antipolar orthorhombic (Pbca) ZrO$_{2}$ co-doped with 3.12 cat.% Ga and 3.12 cat.% Ta, fully relaxed Zr$_{30}$GaTaO$_{64}$ supercell, one special quasi-random structure
functional: r2SCAN+rVV10
remark: not checked against measurements
energy relative to the polar Pca21 phase: -9.1 meV per formula unit

O-deficient, La-doped monoclinic ZrO$_{2}$ (P21/c), 12.5% of cation sites holding La and 3.12% of O sites empty for charge neutrality, fully relaxed Zr$_{28}$La$_{4}$O$_{62}$ supercell, one special quasi-random structure
functional: r2SCAN
remark: not checked against measurements; the polar phase is strongly distorted
energy relative to the polar Pca21 phase: -8.5 meV per formula unit

oxygen-deficient antipolar Pbca ZrO$_{2}$ with cation fractions of 6.25% Al and 6.25% Sc compensated by vacancies at 3.12% of the oxygen positions, fully relaxed Zr$_{28}$Al$_{2}$Sc$_{2}$O$_{62}$ supercell, one special quasi-random structure
functional: HSE06 on r2SCAN+rVV10 geometries
remark: not checked against measurements; a more distorted form of the stress-free polar phase is lower
energy relative to the polar Pca21 phase: 2.8 meV per formula unit

Si-doped tetragonal ZrO$_{2}$ (P42/nmc, 12.5% cation substitution) with dopants sequentially filling adjacent cation planes perpendicular to the a axis of the polar phase, relaxed lattice, Zr$_{28}$Si$_{4}$O$_{64}$ simulation cell
functional: PBEsol
remark: the same calculation in r2SCAN+rVV10 missed its lab check; the tetragonal cell is distorted, and is tetragonal only on average
energy relative to the polar Pca21 phase: -39.3 meV per formula unit

monoclinic P21/c ZrO$_{2}$ co-doped with In (6.25%) and Nb (6.25%) on the cation sublattice, fully relaxed Zr$_{28}$In$_{2}$Nb$_{2}$O$_{64}$ supercell, one special quasi-random structure
functional: HSE06 on r2SCAN+rVV10 geometries
remark: not checked against measurements
energy relative to the polar Pca21 phase: -53.9 meV per formula unit

Ge:ZrO$_{2}$ in the antipolar Pbca phase, 6.25 cation% Ge, fully relaxed Zr$_{30}$Ge$_{2}$O$_{64}$ supercell, one special quasi-random structure
functional: PBEsol
remark: not checked against measurements
energy relative to the polar Pca21 phase: 12.7 meV per formula unit

Te-substituted HfO$_{2}$ (monoclinic, P21/c) with a Te cation fraction of 3.12%, fully relaxed Hf$_{31}$TeO$_{64}$ supercell, one special quasi-random structure
functional: r2SCAN
remark: not checked against measurements
energy relative to the polar Pca21 phase: -63.1 meV per formula unit

ZrO$_{2}$:Al,Si (P21/c monoclinic), Al on 12.5% and Si on 6.25% of cation sites, compensating vacancies on 3.12% of O sites, fully relaxed Zr$_{26}$Al$_{4}$Si$_{2}$O$_{62}$ supercell, one special quasi-random structure
functional: PBEsol
remark: not checked against measurements; the polar phase is strongly distorted
energy relative to the polar Pca21 phase: -96.4 meV per formula unit

antipolar orthorhombic (Pbca) ZrO2 with Y on 3.12% of the cation sites, Ga on 3.12% of the cation sites and compensating vacancies on 1.56% of the O sites, stress-free, one quasi-random Zr30YGaO63 cell
functional: HSE06 on r2SCAN+rVV10 geometries
remark: not checked against measurements
energy relative to the polar Pca21 phase: -5.1 meV per formula unit

monoclinic (P21/c) HfO2 with Cd on 3.12% of the cation sites and compensating vacancies on 1.56% of the O sites, stress-free, one quasi-random Hf31CdO63 cell
functional: LDA
remark: not checked against measurements
energy relative to the polar Pca21 phase: -47.3 meV per formula unit

antipolar orthorhombic (Pbca) ZrO2 with La on 12.5% of the cation sites and compensating vacancies on 3.12% of the O sites, with the dopants clustered on neighbouring sites, stress-free, Zr28La4O62 cell
functional: r2SCAN+rVV10
remark: not checked against measurements; the polar phase is strongly distorted
energy relative to the polar Pca21 phase: -15.8 meV per formula unit

tetragonal (P42/nmc) ZrO2 with Y on 6.25% of the cation sites and Nb on 6.25% of the cation sites, stress-free, one quasi-random Zr28Y2Nb2O64 cell
functional: r2SCAN
remark: the same calculation in r2SCAN+rVV10 missed its lab check
energy relative to the polar Pca21 phase: 13.4 meV per formula unit